Calculated properties

## Li3La3Sb4 (space group I-43d)
r2SCAN meta-GGA results
mass per unit volume: 6.02 g/cm³
formation energy with respect to competing phases: 190 meV/atom
cohesive energy (E_coh): 3.72 eV per atom

## cubic Cl₆K₂Re
r²SCAN+rVV10 results
mass per unit volume: 3.45 g/cm³
formation energy with respect to competing phases: -102 meV/atom
cohesive energy (E_coh): 3.60 eV per atom
lab value: density 3.34 g/cm³

## Pt₂RbTe₃ (space group R3̄m, no. 166)
DFT (PBE) results
mass per unit volume: 7.16 g/cm³
formation energy with respect to competing phases: -48 meV/atom
cohesive energy (E_coh): 3.78 eV per atom

## TlUO3 (space group Pm-3m)
r2SCAN meta-GGA results
mass per unit volume: 10.04 g/cm³
formation energy with respect to competing phases: -59 meV/atom
cohesive energy (E_coh): 5.98 eV per atom

## SnReF8 (space group P4/mmm)
r²SCAN+rVV10 results
mass per unit volume: 6.18 g/cm³
cohesive energy (E_coh): 4.27 eV per atom

## Al₂LaPd₃ (space group P6/mmm, no. 191)
r2SCAN meta-GGA results
mass per unit volume: 7.75 g/cm³
formation energy with respect to competing phases: 15 meV/atom
cohesive energy (E_coh): 4.80 eV per atom
D(E_F): 0.50 per eV per atom

## NaTiO(BO3) (space group P-6c2)
r2SCAN meta-GGA results
mass per unit volume: 3.02 g/cm³
formation energy with respect to competing phases: 61 meV/atom
cohesive energy (E_coh): 6.10 eV per atom

## AgBRb₂Se₄ (space group Cm, no. 8)
r²SCAN+rVV10 results
mass per unit volume: 4.21 g/cm³
formation energy with respect to competing phases: 119 meV/atom
cohesive energy (E_coh): 3.35 eV per atom

## AlCsF₅Li (space group P6̄m2, no. 187)
r2SCAN meta-GGA results
mass per unit volume: 3.19 g/cm³
formation energy with respect to competing phases: 107 meV/atom
cohesive energy (E_coh): 4.72 eV per atom

## B₄Ir₅La₂ (space group Fmmm, no. 69)
DFT (PBE) results
mass per unit volume: 13.23 g/cm³
formation energy with respect to competing phases: -32 meV/atom
cohesive energy (E_coh): 7.09 eV per atom
D(E_F): 0.29 per eV per atom

## BaBeSi₂Te₆ (space group P1, no. 1)
r²SCAN+rVV10 results
mass per unit volume: 5.12 g/cm³
cohesive energy (E_coh): 3.64 eV per atom

## F₁₁Fe₂Rb₇ (space group Cmmm, no. 65)
r²SCAN+U results
mass per unit volume: 3.96 g/cm³
formation energy with respect to competing phases: 51 meV/atom